First-principles data

Within HSE06 on r²SCAN geometries, Cd on Ga's site at the threading screw (c-type) dislocation in GaN [P63mc] (Burgers vector [0001], line along [0001], lowest core structure found, one defect per 10.4 Å of line) (remark: the same calculation in r2SCAN missed its lab check in Si) is found to have a segregation energy to the dislocation with E_F at VBM + 1.36 eV, sign chosen so that positive means attraction of 1.84 eV and a segregation energy to the dislocation with E_F at VBM + 3.07 eV, sign chosen so that positive means attraction of 1.30 eV.

the reaction 2 Ni(PF3)4(g) + 3 AlI3(g) + 9/2 H2(g) → Ni2Al3(s) + 8 PF3(g) + 9 HI(g) was studied in RPBE//rev-vdW-DF2 (remark: this method missed its lab check, putting depositions too far uphill), where its reaction energy (electronic) equals 7.96 eV, its thermodynamic driving force as ΔG of reaction at 200 °C, each gas at 1 bar equals 1.71 eV, its thermodynamic driving force as ΔG of reaction at 300 °C, each gas at 1 bar equals 0.56 eV and its thermodynamic driving force as ΔG of reaction at 400 °C, each gas at 1 bar equals -0.58 eV.

Within rev-vdW-DF2, the band of the O-H stretch of hydrogen-bonded OH bonded to Si (the lower in wavenumber of 2 such; one mode per cell) at the reacting site after the step Ge-O-H* + Hf(NMe2)4 → Ge-O-Hf(NMe2)3* + HNMe2 (earlier: GeCl4 binds at O-H and loses Cl as HCl, then H2O replaces the grafted group's Cl with OH, releasing HCl (three times)) on α-cristobalite SiO₂(101) surface with 4.9 single silanol groups per nm² (1.6 nm² cell) (remark: such values missed their lab check in r2SCAN+rVV10; the product may have lower forms) is found to have a harmonic frequency of 3015 cm^-1.

Within PBEsol on rescaled r²SCAN geometries, interstitial N (Nᵢ) diffusion in Ta₂AlC [P6₃/mmc, hexagonal] (remark: not checked against measurements) is found to have an activation energy for migration in the (001) plane neglecting zero-point energy of 2.62 eV and a ZPE-corrected (001) in-plane migration barrier (ZPE from r2SCAN) of 2.58 eV.

Within B3LYP-D4/C-PCM, the initial TS of Ga–P bond oxidation in Ga(OH)₂(H₂O)–PH₂ (GaP cluster model) by H₂O₂ in aqueous solution (3 further explicit waters, etchant at 1 mol/L, multistep oxidation; at this point: Ga-O forms and 2 H transfers) is found to have a Ga–P_LG distance (LG: leaving group) of 2.339 Å, a magnitude of the imaginary wavenumber of 1074 cm^-1, a bond-forming Ga–O distance of 2.135 Å and an angle between the forming bond and the leaving-group bond of 94 °.

P at the CSL interface of Ru(0001) with two graphene layers (one solute atom per 0.82 nm², matched at 13:16 surface cells, rotated by 13.9°, graphene strained by -1% and -1%) was studied in r²SCAN+rVV10 (remark: not checked against measurements; an idealized interface, with no sites tried inside the graphene), where its E_seg^FS, solute from a bulk substitutional site in Ru to the Ru fracture surface (negative = binding) equals -2.59 eV.

Bi on B's site in Al7BN8 [Cm] (an ordered alloy) was studied in r²SCAN (remark: this charge state isn't settled), where its Bader charge on Bi for defect charge state q = -4 equals -0.71 e.

Within r²SCAN with a full core hole, an O atom (neighbours Ga at 1.85 Å (which has 4 O), Zn at 2.04 Å (4 O), In at 2.11 Å (5 O), Zn at 2.26 Å (4 O); 3.52 Å from the defect) at an O vacancy (charge +2; the missing O was bonded to 1 In, 1 Ga and 1 Zn; nearest metals Ga at 1.8 Å, Zn at 2.1 Å, In at 2.4 Å, Zn at 3.3 Å and In at 3.4 Å) in amorphous 5:1:3 indium-gallium-zinc oxide (1 eV broadening, energy scale calibrated to ZnO's measured peak) (remark: such values missed their lab check; a learned potential made the glass) is found to have a leading-edge position of the O K-edge XAS at σ_abs = 0.25 Mb of 532.19 eV, a normalized first moment of the O K-edge XAS spectrum over 528–548 eV of 538.39 eV, an O K-edge XAS peak position (1st of 4 peaks) of 535.0 eV, an O K-edge photoabsorption peak location (no. 2 of 4) of 536.5 eV, an O K-edge XANES peak position (peak 3 of 4) of 542.1 eV and a position of the 4th of 4 absorption peaks at the O K edge of 543.9 eV.

Within RPBE on rescaled PBEsol geometries, the solute Mn on the (110) surface of W [Im-3m] (unreconstructed, with the step along [1-11], on the vicinal (5 4 -1) surface with terraces 11.6 Å wide, one Mn per 8.2 Å of step, with Mn in place of a top-layer W atom in the terrace's middle) is found to have a Mn site moment, m(Mn) of 2.7 μ_B.

(Nd, Al) co-substituted perovskite CaTiO₃ (2 Nd on Ca sites and 2 Al on Ti sites per 8 formula units) (one quasi-random cell, stress-free, space group Pm) was studied in PBEsol (remark: not checked against measurements), where its frequency of the lowest optical mode at Γ in the 40-atom cell without LO-TO splitting equals 49 cm^-1 and its highest optical phonon frequency at q = 0 (40-atom cell, no non-analytical correction) equals 796 cm^-1.

The Zr_Al–B_Al pair in wurtzite aluminum nitride (charge 0, spin 1/2, about C1 symmetry, nucleus: Al with 4 N at 1.87 to 1.91 Å, 3.03 Å from the atom with the most spin) was studied in HSE06 (remark: the isotropic part lacks core polarization), where its aluminum-27 A-tensor principal value closest to zero equals 37.3 MHz, its intermediate-magnitude principal value of the ²⁷Al hyperfine tensor equals 38.1 MHz and its largest-magnitude principal component of A(²⁷Al) equals 38.9 MHz.

Within RPBE//rev-vdW-DF2, the bond-breaking step that turns adsorbed SiF₃ into adsorbed SiF₂ plus fluorine adatom on Si/Ti-terminated Ti₅Si₃(0001) (remark: not checked against measurements; the program warned about an electronic state) is found to have a ΔE_rxn (species adsorbed separately) of -0.55 eV.

Within r²SCAN on HSE06 geometries, the O_As–As_Ga pair in zincblende gallium arsenide (charge 0, spin 1/2, about C3v symmetry, nucleus: As with 3 Ga at 2.45 to 2.48 Å and 1 As at 2.49 Å, 2.49 Å from the atom with the most spin, mean of 3 alike) (remark: this charge is never the stable one; the cell is far too small for this state) is found to have a ⁷⁵As nuclear quadrupole coupling constant of 104 MHz and a spin density integrated over the atom's Voronoi cell of 0.032 electrons.

an additional molybdenum atom in the amorphous Ta₃N₅ matrix (Fermi level at mid-gap) was studied in r²SCAN+rVV10 on r²SCAN geometries (remark: not checked against measurements; a learned potential made the glass), where its equilibrium charge state equals 6 e.

Within HSE06, a vacant In site near the interface of Al₂O₃ with In-terminated InP(001) (1.2 Å into the InP from interface 1, the upper cation-terminated (001) face of InP against Al2O3, at a site bonded to 2 O + 2 P, Fermi level at the VBM of InP, against tetragonal In) (remark: one site in one model; the defect moves or rebonds away from this site; a hybrid's energy for a metal is a doubtful reference; not checked against measurements) is found to have a formation energy, charge state 0 of 2.28 eV.

Within transition-state theory on rev-vdW-DF2 with r²SCAN+rVV10's prefactor, an isolated Pt atom adsorbed on the basal plane of single-layer 1T-SnS₂ (remark: the same calculation in r2SCAN+rVV10 missed its lab check on barriers) is found to have an adatom hop rate per path along the easy diffusion direction at 25 °C of 2.8e-16 s⁻¹, an adatom hop rate per path along the easy diffusion direction at 100 °C of 1.4e-10 s⁻¹, an adatom hop rate per path along the easy diffusion direction at 250 °C of 0.00042 s⁻¹ and an adatom hop rate per path along the easy diffusion direction at 400 °C of 1.7 s⁻¹.

Within HSE06, the Hᵢ–Y_Hf pair in monoclinic hafnium oxide [P2₁/c, monoclinic] (charge -1, spin 1/2, about C1 symmetry) (remark: this charge is never the stable one) is found to have an integrated spin density summed over all H sites of 0.01 electrons, an integrated spin density summed over all Hf sites of 0.64 electrons, an integrated spin density summed over all O sites of 0.35 electrons and an integrated spin density summed over all Y sites of 0.00 electrons.

Within HSE06, a vacant O site near the interface of the HfO₂/SiO₂ stack on the (001) face of Si (2.3 Å into the amorphous SiO2 from interface 3, the second interface of SiO2 with HfO2, at a site bonded to 2 Si) (remark: one site in one model; this method missed its lab check) is found to have an isotropic part of the 29Si hyperfine tensor at the atom with the largest spin, charge state +1 of -1101.8 MHz.

Within LDA, wurtzite AlN with Zn on 16.7% of the cation sites and Si on 16.7% of the cation sites ((0001) film at +1% biaxial strain, one quasi-random Al32Zn8Si8N48 cell, lowest unconstrained path found for polarization reversal in 48 formula units) (remark: not checked against measurements) is found to have a polarisation switching barrier of 91.3 meV per formula unit.

An In atom (bonded to 6 O; 2.99 Å from the defect) at an O vacancy holding one H (charge -1; as H on metal; the missing O was bonded to 4 In; nearest metals In at 1.7 Å, In at 2.4 Å, In at 2.4 Å, In at 2.8 Å and Zn at 3.4 Å) in amorphous indium zinc oxide with an atomic In:Zn ratio of 5:1 was studied in LAK on r²SCAN geometries (remark: such values missed their lab check, which had only other elements; a learned potential made the glass; metals trap two of the electrons, and in HSE06 such forms are almost never as stable as charge +1), where its ¹¹⁵In quadrupole coupling C_Q (eQV_zz/h) equals 168 MHz.

Ge_Sb in stibnite antimony trisulfide (on the 4c site with 5 S neighbours at a mean 2.70 Å) was studied in HSE06, where its nearest-neighbour Ge–S distance, charge state +1 equals 2.19 Å, its off-center distance of the Ge dopant, charge state +1 equals 0.99 Å, its nearest-neighbour Ge–S distance, charge state -1 equals 2.37 Å and its off-center distance of the Ge dopant, charge state -1 equals 0.03 Å.

Within r²SCAN with HSE06 band edges, Pd_Te in alpha-tellurium dioxide is found to have a zero-phonon energy for electron capture at a centre of charge -1 of 2.57 eV, a reorganisation energy λ for electron capture by a centre of charge -1 of 0.97 eV, a mean phonon energy E_ph for capture of an electron by the -1 charge state of 49 meV, a lower bound on the electron–phonon coupling strength (Huang–Rhys S) for electron capture at defect charge -1 of 19.6, a classical activation energy for non-radiative electron capture by a centre of charge -1 of 0.66 eV and a PL FWHM (300 K, electron capture, initial charge -1) of 0.60 eV.

the reaction Mo(PhEt)2* → Mo(PhEt)* + PhEt* on Mo(110) precovered with 0.6 PhEt per nm² (1.75 nm² cell, PhEt: ethylbenzene) was studied in optB88-vdW//rev-vdW-DF2 (remark: the same calculation in rev-vdW-DF2 missed its lab check on clean surfaces' barriers; the path may rise further; any barrier to entering the layer is left out; only an estimate, as no saddle converged), where its apparent activation barrier, referenced to the gas-phase reactant equals -1.03 eV.

The etch step (*N)2(*NH)Si(CH3) + HF(g) + H2O(g) → (*N)2SiF(CH3)···*NH2 + H2O(g) (HF adding across the Si-N back bond (to *NH), with H2O as the proton's relay) on β-Si₃N₄(0001) with NH₂ and NH coverages of 6.0 and 6.0 nm⁻² (1.50 nm² cell) was studied in RPBE//r²SCAN+rVV10 (remark: not checked against measurements; a better way to the gas may need less), where its desorption energy of the gas-phase product equals 0.19 eV.

Ru_3 cluster on the bare buckled-dimer Si(100) surface in its p(2×2) cell (lowest form found, including any reaction with the surface) was studied in rev-vdW-DF2 (remark: the same calculation in r2SCAN+rVV10 missed its lab check; an atom lies within the surface; the lowest form lies wholly beneath the top layer; it reacts with the surface, and a lower structure may well be missing), where its cluster binding energy per atom vs. separated adatoms on the surface (positive = bound) equals -0.74 eV and its energy per atom above the bulk-metal reference equals 0.20 eV.

Mo migration by the interstitial mechanism in Ta4N3 [I4/mmm] (vacancy-ordered rock-salt structure) was studied in HSE06 on r²SCAN geometries (remark: not checked against measurements; a lower path may be missing; a hybrid on so coarse a k-mesh is unreliable in a metal), where its migration energy for three-dimensional diffusion equals 2.62 eV.

Within PBEsol ΔSCF on HSE06 geometries, a Si atom (bonded to 3 O at 1.62 to 1.67 Å and 1 Si at 2.48 Å; 1.4 Å from the defect's centre; 4.4 Å into the amorphous SiO2 from the interface) at an O vacancy (charge 0; 5.4 Å into the amorphous SiO2 from the interface) in a stack of 4H-SiC(1-100) with an overlayer of SiO₂ (remark: atoms' shifts narrowly missed their lab check; one small model of the interface; the frozen core made Si's shifts 12% too large in test molecules) is found to have a Si 2p BE shift vs. the same atom without the defect of -0.60 eV, a Si 2p ΔBE, initial-state part (with defect minus without, same atom) of -0.07 eV and a contribution of final-state screening to the silicon 2p XPS shift compared with the same atom without the defect of -0.53 eV.

Within DD-PBE0 on HSE06 geometries, O on P's site next to Si on Ga's site in zinc-blende GaP [F-43m] (charge +1, spin 1/2, about Cs symmetry, nucleus: Si with 1 O at 1.64 Å and 3 P at 2.27 to 2.34 Å, part of the defect, 3.9 Å from the atom with the most spin) (remark: this charge is never the stable one; the isotropic part lacks core polarization) is found to have an isotropic hyperfine constant a(²⁹Si) of -13.5 MHz and an axial spin-dipolar term b of the ²⁹Si A-tensor (A∥ = a_iso + 2b) of -2.48 MHz.

Within r²SCAN, cleavage fracture on a (001) plane decorated with P_Si substitutional defects in molybdenum disilicide [I4/mmm, tetragonal] (C11b structure, 2.44 P per nm² or 1 per 4 primitive cells of the plane, neutral cell, cut between atomic planes 1.33 Å apart, with Si outermost on both sides) is found to have an energy per unit area to pull the two half-crystals rigidly apart by 0.25 Å of 0.393 J m⁻², an energy per unit area to pull the two half-crystals rigidly apart by 0.45 Å of 1.008 J m⁻², an energy per unit area to pull the two half-crystals rigidly apart by 0.56 Å of 1.380 J m⁻², an energy per unit area to pull the two half-crystals rigidly apart by 0.65 Å of 1.685 J m⁻², an energy per unit area to pull the two half-crystals rigidly apart by 0.9 Å of 2.484 J m⁻² and an energy per unit area to pull the two half-crystals rigidly apart by 1.4 Å of 3.598 J m⁻².

The Ga_Ge–Ga_Ge pair in rutile germanium dioxide (charge 0, spin 1, about Cs symmetry, nucleus: O with 2 Ge at 1.96 to 2.02 Å and 1 Ga at 2.08 Å, 3.0 Å from the atom with the most spin) was studied in HSE06, where its Fermi contact hyperfine coupling a_iso of ¹⁷O equals -27.3 MHz, its ¹⁷O dipolar hyperfine coupling T (A∥ = a_iso + 2T) equals -63.1 MHz, its ¹⁷O quadrupolar coupling constant C_Q equals -11.7 MHz, its quadrupolar asymmetry parameter η_Q equals 0.35, its spin density integrated over the atom's Voronoi cell equals 0.830 electrons and its atomic s spin population ρ_s (PAW sphere) equals 0.013 electrons.

Within r²SCAN, Sc_Si in tungsten disilicide [I4/mmm, tetragonal] is found to have a Sc Bader charge of 1.43 e, a Sc site moment, m(Sc) of 0 μ_B, an Ω_rel of 9.3 Å³, a shortest Sc-Si interatomic distance of 2.64 Å and a shortest Sc-W interatomic distance of 2.67 Å.

Within transition-state theory on rev-vdW-DF2 with r²SCAN+rVV10's prefactor, an individual Mg adatom on the (2×1) reconstruction of Ge(100) with all dimer atoms singly H-terminated (remark: the same calculation in r2SCAN+rVV10 missed its lab check on barriers; the prefactor is assumed, and may be tenfold off) is found to have a jump rate per path in the next-easiest direction after the easiest at 25 °C of 2.5e+09 s⁻¹, a jump rate per path in the next-easiest direction after the easiest at 100 °C of 1.1e+10 s⁻¹, a jump rate per path in the next-easiest direction after the easiest at 250 °C of 5.9e+10 s⁻¹ and a jump rate per path in the next-easiest direction after the easiest at 400 °C of 1.5e+11 s⁻¹.